{"formula": "Zr10In3Sb3(0001) slab", "sg": "#189", "xc": "r2SCAN meta-GGA", "surface energy [J/m²]": 1.45}
{"formula": "PrTi6As7O24", "sg": "#1", "xc": "r2SCAN meta-GGA", "shear modulus [GPa]": 48, "Young's modulus [GPa]": 121}
{"formula": "Mg2Pt3Ga", "sg": "#166", "xc": "r2SCAN meta-GGA", "volume [Å³ per atom]": 16.6}
{"formula": "B2 TiRu(111) slab", "xc": "r2SCAN meta-GGA", "work function [eV]": 3.83}